DFT results

r2SCAN predicts that Pd2GaAs (space group Pmn21) has an energy of formation of -0.5 eV/atom. r2SCAN gives Ba4Zn3Fe2Ge3O16 (space group #4) an energy of formation of -2.2 eV/atom. r2SCAN predicts that CrIr2 (space group Cmcm) has a volume of 14 Å³/atom. r2SCAN gives CrTe (space group #225) a shear modulus of 34 GPa and a Young's modulus of 88 GPa.